When an O atom (bonded to 1 H at 0.97 Å and 3 Zr at 2.18 to 2.31 Å; bonded to the added H; 4.0 Å into the amorphous ZrO2 from the interface) at interstitial H (charge +1; 4.1 Å into the amorphous ZrO2 from the interface) in a stack of amorphous ZrO2 film on amorphous Al2O3 is calculated with r²SCAN ΔSCF on HSE06 geometries (remark: atoms' shifts narrowly missed their lab check; one small model of the interface), the O 1s binding energy shift with respect to the same atom without the defect is 2.37 eV. We ran HSE06 on r²SCAN geometries on an O atom (bonded to 1 In and 2 Ga; 2.31 Å from the defect) at an O vacancy (charge +2; the missing O was bonded to 1 In and 2 Ga; nearest metals Ga at 1.7 Å, Ga at 2.3 Å, In at 2.5 Å, Ga at 3.0 Å and Ga at 3.2 Å) in In-Ga-O in the amorphous phase (In:Ga at. ratio 1:5) (remark: such values missed their lab check; a learned potential made the glass) and found that its ¹⁷O NMR quadrupolar coupling parameter C_Q is 5.39 MHz. We ran r2SCAN on Au migration by the interstitial mechanism in HfSiO4 (I41/amd) (path: the lowest for long-range travel along one line, charge +1) (remark: not checked against measurements) and found that its Em(ΔV/V0 = -1.5%, hydrostatic strain) is 0.188 eV, its Em(ΔV/V0 = +1.5%, hydrostatic strain) is 0.194 eV, its diffusion barrier at -2% equibiaxial strain in the (001) plane is 0.206 eV, its diffusion barrier at +2% equibiaxial strain in the (001) plane is 0.147 eV, its Em under [100] uniaxial stress at -1% strain (most favourable orientation) is 0.230 eV and its Em under [100] uniaxial stress at +1% strain (most favourable orientation) is 0.216 eV. When Hf incorporated on the Al sublattice neighboring an Al-site vacancy in alpha-Al2O3 (R-3c) (charge +1, spin 3/2, about C1 symmetry, nucleus: O with 4 Al at 1.88 to 2.05 Å, 5.12 Å from the atom with the most spin) is calculated with HSE06 (remark: the ground state is unsure), the Fermi contact hyperfine coupling a_iso of ¹⁷O is -10.7 MHz, the anisotropic part b of the ¹⁷O hyperfine interaction (A∥ = a_iso + 2b) is -11.3 MHz, the oxygen-17 quadrupole coupling constant (QCC) is -1.56 MHz, the asymmetry of the EFG tensor is 0.69, the net unpaired spin inside the atomic Voronoi polyhedron is 0.196 electrons and the spin-up minus spin-down s occupation in the atom's PAW sphere is 0.005 electrons. When the reaction CuCl* + Si(CH3)3* → Cu* + SiCl(CH3)3* on Cu(111) is calculated with optB88-vdW//rev-vdW-DF2 (remark: this method puts whole depositions too far uphill), the reaction energy for separately adsorbed reactants and products is 0.12 eV. We ran HSE06 on r²SCAN geometries on a Zn atom (bonded to 4 O at 1.90 to 2.10 Å) in amorphous In-Ga-Zn-O (In:Ga:Zn = 5:1:3) (undefected host, quenched structure no. 6) (remark: such values missed their lab check; a learned potential made the glass) and found that its electric quadrupole interaction constant C_Q(⁶⁷Zn) is -29.4 MHz. We ran r2SCAN on Si (P63/mmc) (hexagonal-diamond structure, in shear on (0001) along [2-1-10], other stresses relaxed) and found that its min. phonon freq. (24.5% shear strain, small-supercell q-points, excl. Γ acoustic modes, imaginary if < 0) is 2.07 THz. When the reaction In* + CH3OH(g) → In(OCH3)* + H* (on O) at a top In atom (originally bonded to 5 O) on pristine bixbyite In2O3(111) surface (1.78 nm^2 surface supercell) is calculated with r²SCAN+rVV10 (remark: not checked against measurements; a state may be metastable), the reaction energy of ligand uptake is -1.60 eV.